When K2PtSi2(11-20) (space group P-3m1) (5.7 Å thick layer) is calculated with HSE, the ionization energy is 3.19 eV.
We ran DFT-LDA on TiSi (space group Cmmm) (remark: doubtful: it includes the strain energy of another functional's geometry) and found that its formation energy is -0.61 eV per atom. Measurements on TiSi (orthorhombic, Pnma) find a formation enthalpy of -39.2 kcal/mol.
When a B dopant on a C site (BC) (site 1 of 2) in HfZr4C2N3 (space group Cm) (on 1 of 6 sublattice sites) is calculated with GGA-PBEsol, the lattice constant a is 5.640 Å, the lattice constant b is 3.258 Å, the lattice constant c is 13.40 Å, the mean distance from the doped site to its 6 nearest neighbours is 2.339 Å and the change in volume per atom is 0.781 %.
When RhCo (space group Pmmn) is calculated with SevenNet-0 (machine-learned potential), the formation energy is 0.07 eV per atom.